Calculated properties

We ran r²SCAN on Cu2 Ga1 La1 O7 Sr2 [Ima2, No. 46] (600 K) and found that its lattice thermal conductivity is 1.8 W/(m K), its isotopically pure lattice thermal conductivity is 1.8 W/(m K), its lattice thermal conductivity in 100 nm grains is 1.6 W/(m K), its lattice thermal diffusivity is 0.61 mm²/s, its isochoric heat capacity is 2.92 MJ/(m³ K) and its heat capacity weighted anharmonic linewidth percent of frequency is 6.3.

We ran r²SCAN on Cs3Al2F9 [P63/mmc] (remark: without LO-TO splitting) and found that its highest zone-center phonon frequency is 678 cm-1.

We ran r2SCAN+rVV10 on potassium protactinium arsenide (KPaAs₂) [R-3m, No. 166] (300 K) and found that its median speed (heat carriers along the best direction) is 1.5 km/s and its median lifetime (heat carriers along the best direction) is 21 ps.

When barium iron indium oxide (Ba₂FeInO₅) [Cmc2₁, No. 36] is calculated with r2SCAN+U, the vibrational free energy (50 K) is 50 meV/atom, the vibrational free energy (100 K) is 47 meV/atom, the vibrational free energy (200 K) is 33 meV/atom, the vibrational free energy (298 K) is 10 meV/atom, the vibrational free energy (600 K) is -99 meV/atom and the vibrational free energy (1000 K) is -301 meV/atom.

When TeSe2 [P-3m1] is calculated with r2SCAN + SOC (remark: The undoped crystal's own electrons and holes change the coefficient by 10 μV/K or more up to 10¹⁹ per cm³ at 300 K, up to 10²⁰ at 600 K and up to 10²⁰ at 900 K, and the second set's often at heavier doping and lower temperature too. Those values hang on the gap, and on giving electrons and holes the same relaxation time. r2SCAN usually makes a gap too narrow. HSE06 gives these bands a gap of 0.15 eV), the undoped carriers of each sign (300 K) is 1.1e+18 per cm³, the undoped carriers of each sign (600 K) is 7.6e+18 per cm³ and the undoped carriers of each sign (900 K) is 2.5e+19 per cm³.

When Cu1 Ga1 S1 Se1 [I2₁2₁2₁, No. 24] is calculated with r²SCAN, the strongest infrared line is 333 cm-1, the strongest infrared line's intensity is 154 km/mol, the total infrared intensity is 813 km/mol and the highest polar longitudinal frequency is 354 cm-1.

We ran r²SCAN on B2 C1 S1 [I-42d, No. 122] (600 K) and found that its lattice thermal conductivity (a) is 53 W/(m K), its lattice thermal conductivity (b) is 53 W/(m K) and its lattice thermal conductivity (c) is 57 W/(m K).

We ran r2SCAN + SOC on electrons in Na2PdC2 [P-3m1] (remark: The undoped crystal's own electrons and holes change the coefficient by 10 μV/K or more up to 10¹⁸ per cm³ at 900 K, and the second set's often at heavier doping and lower temperature too. Those values hang on the gap, and on giving electrons and holes the same relaxation time. r2SCAN usually makes a gap too narrow. HSE06 gives these bands a gap of 1.49 eV) and found that its highest power factor over relaxation time (300 K) is 8.0 ×10¹⁰ W/(m K² s), its highest power factor over relaxation time (600 K) is 22 ×10¹⁰ W/(m K² s) and its highest power factor over relaxation time (900 K) is 39 ×10¹⁰ W/(m K² s).

When CsLuW2O8 [P2/c] (at 600 K) is calculated with r²SCAN, the frequency below which heat is carried (50%) is 52 cm-1 and the frequency below which heat is carried (90%) is 456 cm-1.

We ran r2SCAN and HSE06 on gadolinium(III) iodate (Gd(IO₃)₃) [P2₁/c, No. 14] and found that its static dielectric constant is 9.0.

When ordered Ga₀.₇₅Al₀.₂₅N [Cm, No. 8] is calculated with r²SCAN (remark: signs depend on the cell's orientation), the second-harmonic coefficient (d31) is 1.64 pm/V, the second-harmonic coefficient (d32) is -1.40 pm/V, the second-harmonic coefficient (d33) is -0.90 pm/V, the second-harmonic coefficient (d12) is -0.89 pm/V, the second-harmonic coefficient (d13) is -0.34 pm/V and the second-harmonic coefficient (d11) is 0.12 pm/V.

We ran r2SCAN+U on Cs4CaNi3F12 [R-3m] and found that its rms displacement along one axis at 298 K (Cs) is 0.117 Å, its rms displacement along one axis at 298 K (Ca) is 0.086 Å, its rms displacement along one axis at 298 K (Ni) is 0.087 Å and its rms displacement along one axis at 298 K (F) is 0.117 Å.

When Cl3 Nd3 O6 U1 [P6₃/m, No. 176] (600 K) is calculated with r²SCAN, the median speed (heat carriers along the best direction) is 2.0 km/s and the median lifetime (heat carriers along the best direction) is 1.4 ps.

When Ba3SrNb2O9 [P63/m] is calculated with r²SCAN, the mean phonon frequency (Ba) is 91 cm-1, the mean phonon frequency (Sr) is 161 cm-1, the mean phonon frequency (Nb) is 254 cm-1 and the mean phonon frequency (O) is 375 cm-1.

We ran r2SCAN + SOC on Mo1 Se6 Te2 W3 [P-6m2, No. 187] (remark: The undoped crystal's own electrons and holes change the coefficient by 10 μV/K or more up to 10¹⁸ per cm³ at 600 K and up to 10¹⁹ at 900 K, and the second set's often at heavier doping and lower temperature too. Those values, of which some even have their sign reversed, hang on the gap, and on giving electrons and holes the same relaxation time. r2SCAN usually makes a gap too narrow. HSE06 gives these bands a gap of 1.08 eV) and found that its undoped Seebeck coefficient with scattering by density of states (600 K) is -306 μV/K and its undoped Seebeck coefficient with scattering by density of states (900 K) is -214 μV/K.

When Ho2OSeF2 [P63/m] is calculated with r²SCAN, the mean on site force constant (Ho) is 202 N/m, the mean on site force constant (O) is 192 N/m, the mean on site force constant (Se) is 117 N/m and the mean on site force constant (F) is 107 N/m.

When Ag2 Ca1 S4 Si1 [I222, No. 23] is calculated with r²SCAN, the elastic constant (C44) is 13.4 GPa, the elastic constant (C55) is 11.2 GPa and the elastic constant (C66) is 15.3 GPa.

When O6 Ru1 Sb1 Sn1 [P4₂nm, No. 102] (600 K) is calculated with r²SCAN, the lattice thermal conductivity is 14 W/(m K), the isotopically pure lattice thermal conductivity is 14 W/(m K), the lattice thermal conductivity in 100 nm grains is 9.4 W/(m K), the lattice thermal diffusivity is 4.3 mm²/s, the isochoric heat capacity is 3.28 MJ/(m³ K) and the heat capacity weighted anharmonic linewidth percent of frequency is 1.7.

When Ti2AlC MAX phase [P63/mmc] (at 600 K) is calculated with r²SCAN (remark: metallic, and in good metals electrons carry most of the heat; by r2SCAN, their part is 65 W/(m K) at 300 K; the lattice part leaves out scattering by electrons, so may be too high), the lattice thermal conductivity is 13 W/(m K), the isotopically pure lattice thermal conductivity is 13 W/(m K), the lattice thermal conductivity in 100 nm grains is 9.6 W/(m K), the lattice thermal diffusivity is 4.6 mm²/s, the isochoric heat capacity is 2.78 MJ/(m³ K) and the heat capacity weighted anharmonic linewidth percent of frequency is 1.1.

When Ba2YFe3O8 [P4/mmm] (at 300 K) is calculated with r2SCAN+U, the frequency below which heat is carried (50%) is 69 cm-1 and the frequency below which heat is carried (90%) is 313 cm-1.

When Ge5 Te6 [R-3m, No. 166] is calculated with r2SCAN+rVV10, the nearest neighbours (Ge–Te) is 2.78 Å.

We ran HSE on bismuth metaphosphate (BiP₃O₉) [C222₁, No. 20] and found that its electronic permittivity is 2.91, its refractive index is 1.71, its birefringence is 0.034, its reflectance below the gap is 0.068 and its electronic polarisability is 16.2 Å³ per formula unit.

When holes in strontium aluminum silicide (SrAl₂Si₂) [P-3m1, No. 164] is calculated with HSE06 + SOC, the Seebeck coefficient at 900 K (doping 1e+18 per cm³) is -66 μV/K, the Seebeck coefficient at 900 K (doping 1e+19 per cm³) is -61 μV/K, the Seebeck coefficient at 900 K (doping 1e+20 per cm³) is -11 μV/K and the Seebeck coefficient at 900 K (doping 1e+21 per cm³) is 80 μV/K.

When tristrontium tungstate (Sr₃WO₆) [R-3, No. 148] (600 K) is calculated with r²SCAN, the frequency below which heat is carried (50%) is 46 cm-1 and the frequency below which heat is carried (90%) is 114 cm-1.